Simulation summary

According to GGA-PBEsol, a neutral Al vacancy (next to 3 Co) in CoCuAl3 (R3m) (35-atom cell, from the pure elements) has a formation energy of 1.46 eV.
At the r²SCAN level, Ti4C2GeSn (P-6m2) shows an average DOS within approximately ±0.4 eV of the Fermi level of 0.423 states/eV per atom.
According to GGA-PBEsol, W substituting for Zr in ScZrGa4 (F-43m) (1 in 4) has a substitutional energy of 2.65 eV.
At the PET-OMAD-S (machine-learned potential) level, the (1 0 0) surface of Nb-In compound Nb2In5 (P4/mbm) (thickness t = 5.0 Å) shows a surface energy σ of 1.26 J/m^2.
At the r²SCAN level, the (1 0 0) surface of Nb-Mo compound NbMo (P4/nmm) (thickness t = 6.8 Å) shows an average nearest-neighbor distance of 2.715 Å, a slab thickness between the outermost nuclei of 4.602 Å and a closest atom–atom distance of 2.661 Å.
At the SOGGA level, CdMgSeTe (I212121) (remark: doubtful: it includes the strain energy of another functional's geometry) shows an E_form of -0.66 eV/atom.
At the GGA-PBEsol level, Ti-site vanadium in strontium hafnium titanium oxide Sr2HfTiO6 (C2/m) (1/4 substitution) shows a net magnetic moment of the simulation cell (spin only) of 1 Bohr magnetons and a largest atomic spin magnetic moment of 0.751 Bohr magnetons.
At the HSE06+D3(BJ) level, Zr2TaSe4STe (Cm) shows an E_form of -1.26 eV/atom.
At the HSE level, the (0 1 0) surface of SnPbSSe (Cm) (thickness t = 8.5 Å) shows an ionization energy of 5.51 eV.
At the GGA-PBEsol level, Ca-site Hf in Sr-Ca-Ag compound SrCaAg3 (Cmcm) (1/6 substitution) shows an average DOS within approximately ±0.4 eV of the Fermi level of 0.498 states/eV per atom.
At the r²SCAN level, a neutral missing Ti atom (11-fold site) in titanium germanide Ti5Ge3 (Fmmm) (supercell of 32 atoms, under titanium-rich conditions) shows a formation energy of 2.58 eV.
At the r²SCAN level, the strontium molybdenum oxide Sr2MoO4 (Fmmm) shows an atomic volume of 14.1 Å³ per atom.
At the r²SCAN level, the lanthanum gallium germanide La3Ga2Ge4 (C2/m) shows an E_form of -0.80 eV/atom.
At the r2SCAN+rVV10 level, a neutral missing Hf atom (next to 6 S) in Zr2Hf3S6Se4 (P3m1) (periodic cell with 45 atoms) shows a computed widest DOS gap near the Fermi level EF of 0.481 eV and a computed HOMO-LUMO gap of 0.481 eV.
At the GGA-PBEsol level, neutral interstitial Fe in FeZnPO5 (P-1) (supercell size: 32 atoms, reference: pure elements) shows a formation energy of 0.45 eV.
According to rVV10, S-site C in 1T-NbS2 (P-3m1) (12.5% C doping) has an average DOS within approximately ±0.4 eV of the Fermi level of 0.386 states/eV per atom.